Q: What does r2SCAN+rVV10 shifted to the HSE06 gap give for EuSn3I8 (R-3m)?
A: The refractive index in the long-wavelength limit is 2.27, the high-frequency dielectric constant is 5.15, the index of refraction n for 589 nm light is 2.39, the optical birefringence (λ → ∞) is 0.065, the birefringence value (Δn) at λ = 589 nm is 0.091 and the E_onset (direct absorption, α = 1/μm) is 2.63 eV.

Task: estimate the HSE06 result for SrHgAl2Br8 (R-3).
Answer: calculated electronic band gap 3.72 eV